{"formula": "spinel magnesium indium oxide", "case": "neutral vacancy on the Mg sublattice, periodic cell with 28 atoms", "xc": "PBEsol", "total spin moment per cell [Bohr magnetons]": 2, "largest single-site spin moment (m_max) [Bohr magnetons]": 0.383}
{"formula": "orthorhombic HfZr₂TiO₈", "sg": "Cmm2", "case": "neutral vacancy on the O sublattice (site 4 of 4), periodic cell with 24 atoms", "xc": "PBE", "remark": "doubtful: the moment doesn't fit the electron count, so bands are partly filled on this k-mesh", "total spin moment per cell [Bohr magnetons]": 0.503, "largest single-site spin moment (m_max) [Bohr magnetons]": 0.174}
{"formula": "trigonal InGaSeTe", "sg": "P3m1", "case": "substitutional Ge impurity at the Ga site (next to 1 In and 3 Te), 1/8 substitution", "xc": "revPBE+D3(BJ)", "remark": "doubtful: the moment doesn't fit the electron count, so bands are partly filled on this k-mesh", "total spin moment per cell [Bohr magnetons]": 0.556, "largest single-site spin moment (m_max) [Bohr magnetons]": 0.074}
{"formula": "orthorhombic Sn₃Ge₂SiN₈", "sg": "Imm2", "case": "substitutional Bi impurity at the Ge site, 1/4 substitution", "xc": "HSE06", "remark": "doubtful", "total spin moment per cell [Bohr magnetons]": 0.496, "largest single-site spin moment (m_max) [Bohr magnetons]": 0.093}